First-principles data

- Hg2Zn3S4Se (space group I-4m2), neutral Zn interstitial, 30-atom cell: B1WC computed max. energy gap near E$_{F}$ 1.024 eV, computed electronic gap between occupied and empty levels 1.024 eV
- (110)-oriented TaAu surface (space group P4/mmm, No. 123), 12.2 Å film: DFT-PBEsol computed bandgap energy 0.00 eV
- Ca$_{2}$Au$_{4}$AgGa$_{3}$ (space group P$\bar{4}$m2, No. 115), neutral calcium-site vacancy (VCa), 30-atom cell, from the pure elements: PET-OMAD-S (machine-learned potential) formation enthalpy 3.09 eV
- In3GaAs4 (space group Pmm2), Si substituting for In (site 2 of 2), 1 in 12: DFT-HSE06 substitution energy E$_{sub}$ 1.60 eV